First-principles data

Formula  System  Method  Remark  Result
amorphous oxide of In and Ga in the atomic ratio 3:1  In atom (bonded to 6 O; 3.36 Å from the defect) at interstitial H (charge -1; as H on metal; nearest metals In at 1.9 Å, In at 2.0 Å, Ga at 3.0 Å, In at 3.1 Å and In at 3.4 Å)  LAK on r2SCAN geometries  such values missed their lab check, which had only other elements; a learned potential made the glass; usually not the lowest form at this charge; includes a lasting rearrangement of the glass  nuclear quadrupole interaction constant C_Q(¹¹⁵In) 58 MHz
amorphous indium gallium zinc oxide with an atomic ratio of In:Ga:Zn = 5:1:3  In atom (bonded to 5 O at 2.10 to 2.17 Å), no defects, quench #4  r2SCAN with semicore states  such values missed their lab check, which had only other elements; a learned potential made the glass  nuclear quadrupole interaction constant C_Q(¹¹⁵In) 262 MHz
amorphous In-Ga-Zn oxide (In:Ga:Zn = 10:1:1)  In atom (with a share of the trapped electrons; neighbours O at 2.16, 2.22, 2.31 and 2.41 Å; nearest metal In at 3.19 Å; 1.85 Å from the defect) at an O vacancy (charge 0; the missing O was bonded to 3 In; nearest metals In at 1.9 Å, In at 2.0 Å, In at 2.3 Å, In at 3.5 Å and In at 3.8 Å)  LAK on r2SCAN geometries  such values missed their lab check, which had only other elements; a learned potential made the glass; it may ionize in a larger cell; the sign means little, as η is near 1  nuclear quadrupole interaction constant C_Q(¹¹⁵In) -113 MHz; η (EFG) 0.96
amorphous In-Ga-Zn oxide (In:Ga:Zn = 2:1:1)  In atom (bonded to 4 O and 1 H; to 5 O without the defect; 1.80 Å from the defect) at an O vacancy holding two H (charge +2; as one H on metal and a hydroxyl; the missing O was bonded to 1 In, 1 Ga and 2 Zn; nearest metals In at 1.8 Å, Zn at 2.0 Å, Zn at 2.2 Å, Ga at 2.4 Å and Zn at 3.6 Å)  HSE06 on r2SCAN geometries  such values missed their lab check, which had only other elements; a learned potential made the glass  nuclear quadrupole interaction constant C_Q(¹¹⁵In) 112 MHz
amorphous oxide of In and Ga in the atomic ratio 1:1  In atom (bonded to 6 O at 2.10 to 2.47 Å), no defects, quench #1  HSE06 on r2SCAN geometries  such values missed their lab check, which had only other elements; a learned potential made the glass; the sign means little, as η is near 1  nuclear quadrupole interaction constant C_Q(¹¹⁵In) 157 MHz
amorphous oxide of In and Zn in the atomic ratio 2:1  In atom (with a share of the trapped electrons; neighbours O at 2.04, 2.18 and 2.31 Å; nearest metal In at 2.71 Å; 3.06 Å from the defect) at interstitial H (charge -1; as a hydroxyl; nearest metals Zn at 2.2 Å, In at 2.6 Å, Zn at 2.9 Å, In at 3.1 Å and In at 3.1 Å)  HSE06 on r2SCAN geometries  such values missed their lab check, which had only other elements; a learned potential made the glass; the structure isn't a minimum in HSE06; it may ionize in a larger cell; metals trap two of the electrons, and in HSE06 such forms are almost never as stable as charge +1; includes a lasting rearrangement of the glass  nuclear quadrupole interaction constant C_Q(¹¹⁵In) -460 MHz; η (EFG) 0.64
amorphous indium gallium zinc oxide with an atomic ratio of In:Ga:Zn = 2:2:1  In atom (bonded to 5 O; 3.26 Å from the defect) at interstitial H (charge -1; as a hydroxyl; nearest metals Ga at 2.4 Å, In at 2.4 Å, Zn at 2.5 Å, Zn at 2.7 Å and In at 3.1 Å)  HSE06 on r2SCAN geometries  such values missed their lab check, which had only other elements; a learned potential made the glass; metals trap two of the electrons, and in HSE06 such forms are almost never as stable as charge +1; includes a lasting rearrangement of the glass  nuclear quadrupole interaction constant C_Q(¹¹⁵In) -313 MHz
InGaZnO4 with an amorphous structure  In atom (bonded to 6 O; 3.62 Å from the defect) at interstitial H (charge -1; as H on metal; nearest metals Zn at 1.7 Å, Zn at 1.7 Å, In at 2.6 Å, Ga at 3.3 Å and Zn at 3.3 Å)  LAK on r2SCAN geometries  such values missed their lab check, which had only other elements; a learned potential made the glass; usually not the lowest form at this charge  nuclear quadrupole interaction constant C_Q(¹¹⁵In) 107 MHz
amorphous indium gallium zinc oxide with an atomic ratio of In:Ga:Zn = 1:1:2  In atom (bonded to 5 O; to 6 O without the defect; 3.79 Å from the defect) at an O vacancy (charge 0; the missing O was bonded to 2 In and 1 Ga; nearest metals In at 2.0 Å, In at 2.4 Å, Ga at 2.6 Å, Zn at 3.1 Å and In at 3.8 Å)  HSE06 on r2SCAN geometries  such values missed their lab check, which had only other elements; a learned potential made the glass  nuclear quadrupole interaction constant C_Q(¹¹⁵In) -148 MHz
In2O3 with an amorphous structure  In atom (bonded to 6 O; 3.38 Å from the defect) at an O vacancy holding two H (charge +2; as one H on metal and a hydroxyl; the missing O was bonded to 4 In; nearest metals In at 2.0 Å, In at 2.1 Å, In at 2.7 Å, In at 2.8 Å and In at 3.8 Å)  HSE06 on r2SCAN geometries  such values missed their lab check, which had only other elements; a learned potential made the glass  nuclear quadrupole interaction constant C_Q(¹¹⁵In) -188 MHz
amorphous oxide of In and Zn in the atomic ratio 1:3  In atom (bonded to 5 O; 3.63 Å from the defect) at interstitial H (charge -1; as a hydroxyl; nearest metals Zn at 2.0 Å, Zn at 2.2 Å, Zn at 2.6 Å, In at 2.6 Å and Zn at 2.7 Å)  HSE06 on r2SCAN geometries  such values missed their lab check, which had only other elements; a learned potential made the glass; it may ionize in a larger cell; metals trap two of the electrons, and in HSE06 such forms are almost never as stable as charge +1  nuclear quadrupole interaction constant C_Q(¹¹⁵In) 253 MHz
amorphous indium gallium zinc oxide with an atomic ratio of In:Ga:Zn = 3:1:2  In atom (neighbours O at 2.18, 2.18, 2.23, 2.25, 2.25 and 2.32 Å; nearest metal Ga at 3.05 Å; 2.59 Å from the defect) at interstitial H (charge +1; as a hydroxyl; nearest metals In at 2.6 Å, In at 2.6 Å, In at 2.7 Å, In at 3.1 Å and In at 3.3 Å)  DFT-r2SCAN  such values missed their lab check, which had only other elements; a learned potential made the glass  nuclear quadrupole interaction constant C_Q(¹¹⁵In) 120 MHz; η (EFG) 0.62